[DFT (r2SCAN)] Ga at the Cu/TiN coincidence phase boundary with (111) planes facing each other and N-terminated TiN, areal solute density 1/0.66 nm⁻², commensurate 4:3 surface cells, θ = 30°, ε(TiN) = -2.4%, -2.4% (remark: not checked against measurements; an idealized interface, with no sites tried inside the TiN): free-surface segregation energy from a substitutional site in bulk Cu (negative if bound) (solute on the Cu fracture surface) = -0.48 eV
[DFT (r2SCAN)] Ta at the Σ5 (001) twist GB in fcc Cu, solute coverage of one atom per 0.64 nm² (remark: not checked against measurements): free-surface segregation energy from a substitutional site in bulk Cu (negative if bound) (solute left where the cleavage finds it) = 0.78 eV